Simulation summary

1. HfTe in P-6m2: DFT-r2SCAN density of states within about 0.2 eV of the Fermi level 0.130 states/eV per atom